Computed values

DFT-r2SCAN gives YLuCl₆ (C2, No. 5) (remark: doubtful: it includes the strain energy of another functional's geometry) an energy of mixing from YCl3 and LuCl3 in the C2/m structure of 0.163 meV/atom.